Within r2SCAN, substitutional Se on the C site in Ti2HfCN2 [I4/mmm] (1-in-5 replacement) is found to have a density of states within about 0.4 eV of the Fermi level of 0.354 states/eV per atom.